Calculations on rutile SnO2 in P4_2/mnm, #136 (+3% equibiaxial strain in (100), other strain components zero) with DFT-r2SCAN (remark: doubtful: two programs disagree under PBEsol) yield a reciprocal of the direction-averaged inverse hole effective mass of 1.560 m0 and a strain energy Es of 31.48 meV per atom.

Calculations on GaPbAg2La4 in R-3m, #166 (under uniaxial strain of +2.4% in the [11-20] direction) with DFT-PBEsol yield a density of electronic states g(E) within roughly 0.2 eV on either side of the Fermi level of 0.968 states/eV per atom, a strain energy Es of 1.645 meV per atom and a stress along the uniaxial loading direction (positive for tension) of 0.819 GPa.

Calculations on Sc2AsSb in R-3m, #166 (P2/m configuration, 50% heteroatomic pairs) with MACE-MPA-0 (machine-learned potential) yield a relative energy vs. R-3m ordering of 0.000 meV per atom.

Calculations on Y2Co2O5 in P42/m with DFT-PBEsol yield a unit-cell edge length a of 6.185 Å, a c-axis lattice parameter of 5.272 Å, a crystal density of 6.185 g/cc and a mean NN distance of 1.986 Å.